cesium gallium telluride (Cs₃GaTe₃) in C2/m, No. 12 was studied in r2SCAN+rVV10, where its hole mass (at 3° from [101]) equals 2.4 m_e, its hole mass (along b) equals 2.5 m_e and its hole mass (at 9° from [10−1]) equals 4.9 m_e.
monoclinic InO₄V in C2/m, No. 12 was studied in r²SCAN, where its hole mass (along b) equals 2.3 m_e, its hole mass (at 4° from a) equals 2.8 m_e and its hole mass (at 4° from the normal to the ab plane) equals 14 m_e.
Within r2SCAN+rVV10, C16H23N3O6 in P1 is found to have a hole mass (at 12° from a) of 3.6 m_e and a hole mass (at 14° from the normal to the ac plane) of 8.8 m_e.
Within r²SCAN, AsCaO₃ in P1, No. 1 is found to have a hole mass (at 11° from [111]) of 1.4 m_e, a hole mass (at 20° from [1−10]) of 3.1 m_e and a hole mass (at 2° from [11−1]) of 6.7 m_e.
C₈H₁₂ClNO₆ in P-1, No. 2 was studied in r2SCAN+rVV10, where its hole mass (at 10° from c) equals 5.3 m_e, its hole mass (at 13° from the normal to the ac plane) equals 30 m_e and its hole mass (at 8° from a) equals 48 m_e.
ordered Na₁.₅Li₀.₅Se in P-4m2, No. 115 was studied in r²SCAN, where its hole mass (in the ab plane) equals 2.1 m_e and its hole mass (along c) equals 2.2 m_e.
lithium neodymium holmium selenide (Li₄NdHo₃Se₈) in R-3m, No. 166 was studied in r²SCAN, where its hole mass (in the ab plane) equals 1.9 m_e and its hole mass (along c) equals 0.35 m_e.
CaNiMnO(PO4)2 in Pnma was studied in r2SCAN+U, where its hole mass (along b) equals 4.8 m_e.
sodium iron chromium oxide (NaFeCr₂O₈) in C2/m, No. 12 was studied in r2SCAN+U, where its hole mass (along b) equals 1.7 m_e, its hole mass (at 10° from [10−1]) equals 2.6 m_e and its hole mass (at 23° from [101]) equals 14 m_e.
chromium zirconium iodide (CrZr₆I₁₂) in R-3, No. 148 was studied in r2SCAN+rVV10, where its hole mass (in the ab plane) equals 7.2 m_e and its hole mass (along c) equals 5.9 m_e.
Ge₂S₅ in P-1, No. 2 was studied in r2SCAN+rVV10, where its hole mass (at 17° from [101]) equals 6.2 m_e, its hole mass (at 11° from [11−1]) equals 21 m_e and its hole mass (at 15° from [1−10]) equals 36 m_e.
Within r2SCAN+rVV10, Ca2SnSe4 in Pbam is found to have a hole mass (along b) of 0.64 m_e, a hole mass (along c) of 0.92 m_e and a hole mass (along a) of 2.7 m_e.
calcium titanium tungsten oxide (CaTi₂WO₈) in C2/m, No. 12 was studied in r²SCAN, where its hole mass (along b) equals 1.8 m_e, its hole mass (at 14° from the normal to the bc plane) equals 2.2 m_e and its hole mass (at 14° from c) equals 2.8 m_e.
Within r2SCAN+rVV10, CH₄BaN₆O₄ in P-1, No. 2 is found to have a hole mass (along a) of 5.4 m_e.
Within r²SCAN, TlSn2SbO8 in Cmmm is found to have a hole mass (along b) of 0.54 m_e, a hole mass (along c) of 2.9 m_e and a hole mass (along a) of 10 m_e.
Ag2CdSiTe4 in I-42m was studied in r2SCAN+rVV10, where its hole mass (in the ab plane) equals 0.52 m_e and its hole mass (along c) equals 0.51 m_e.